When a B substitutional on C (B_C) in C1 Mg2 Rh6 in Fm-3m (1 in 4) is calculated with HSE06, the density of states within about 0.4 eV of the Fermi level is 0.514 states/eV per atom. We ran PET-OMat-S (machine-learned potential) on Cu1 Ga3 Ir4 in I4/mmm and found that its volume is 14 Å³/atom. We ran r2SCAN+rVV10 on Au1 Ni1 Sn3 in P2_1/c and found that its density of states within about 0.4 eV of the Fermi level is 0.412 states/eV per atom. We ran AM05 on Ge1 Si1 Ti1 in Fdd2 (remark: doubtful: it includes the strain energy of another functional's geometry) and found that its formation energy is -0.6 eV/atom. When a (100) slab of Au2 Se4 Si1 Sr1 in I222 (6.6 Å film) is calculated with HISS (remark: doubtful: it includes the strain energy of another functional's geometry), the surface energy is 0.3 J/m2. When a (11-20) slab of N3 Ta2 W1 in P-6m2 (4.4 Å film) is calculated with HSE06, the work function is 4.1 eV. We ran r2SCAN on a (010) slab of Al1 As3 In4 Sb2 in Cm (8.7 Å film) and found that its mean distance to the nearest neighbour is 2.602 Å, its distance between the film's outermost nuclei is 7.618 Å and its shortest distance between two atoms is 2.425 Å. When L12 TiAl3 in Pm-3m is calculated with rMS-RPBEl, the density of states within about 0.4 eV of the Fermi level is 0.543 states/eV per atom. We ran PBEsol on a (100) slab of Ag1 In1 in P2_1/m (6.5 Å film) (remark: doubtful) and found that its density of states within about 0.2 eV of the Fermi level is 0.530 states/eV per atom. When a neutral vacancy on the Pd sublattice (V_Pd) (next to 4 Se and 2 Sn) in Pd2 Se3 Sn1 in P-3 (36-atom cell) is calculated with HSE06, the density of states within about 0.4 eV of the Fermi level is 0.288 states/eV per atom. We ran r2SCAN on a neutral Ti interstitial (Ti_i) in O1 Ti2 Zn1 in P2_1/m (32-atom cell, from the pure elements) and found that its formation energy is 2.0 eV. We ran HSE06 on Cl substituting for C (next to 3 Ti and 3 V) in Ti4VAl2C3 in R-3m (1 in 12) and found that its substitution energy is 3.1 eV.